## rhombohedral Bi₂InO₆Sc (R3̄)
mBJ results
orientationally averaged effective hole mass (harmonic average): 2.540 m0

## trigonal Al₂CCdSi (P3m1), at 3 GPa
DFT-PBE results
mean atomic volume: 17.0 Å³/atom

## tetragonal Co₂Fe₂N (P4/mmm), at 7.5 GPa
vdW-DF-C09 results
electronic density of states near the Fermi level (within about 0.2 eV): 0.951 states/eV per atom
spin polarization near the Fermi level: -27.12 %
largest local spin magnetic moment μ_spin: 2.224 μB

## trigonal Pb₃S₂Se (P3̄m1)
MACE-MPA-0 (machine-learned potential) results
C44: 34.29 GPa
Poisson's ratio (Voigt–Reuss–Hill average): 0.287
vL (polycrystal): 3.243 km/s
S-wave velocity of the polycrystalline material: 1.772 km/s
Debye characteristic temperature from elastic data: 193.1 K